Calculated properties

- AlK3P2 (#2), substitutional S impurity at the P site (SP), 2i, frac. coords. 0.41 0.41 0.96, growth conditions minimizing the defect's E_form: r²SCAN+rVV10 with HSE06 band edges (remark: further charges may be stable) formation energy with the Fermi level at midgap 0.30 eV
- silver aluminium oxide (#194), native Ag interstitial (Ag_i), Δμ from equilibrium with the host's decomposition products: r²SCAN with HSE06 band edges formation energy with the Fermi level at midgap 5.07 eV
- HoLi3Sb2 (#164), native Sb interstitial (Sb_i), at the defect's most favorable μ limit: r²SCAN with HSE06 band edges (remark: further charges may be stable) formation energy with the Fermi level at midgap 3.42 eV
- Mg3SSe2 (#9), substitutional Al impurity at the Mg site (AlMg), 4a site at x = 0.0, y = 0.24, z = 0.51, growth conditions giving the lowest defect formation energy: r²SCAN+rVV10 with HSE06 band edges (remark: further charges may be stable) formation energy with the Fermi level at midgap -0.46 eV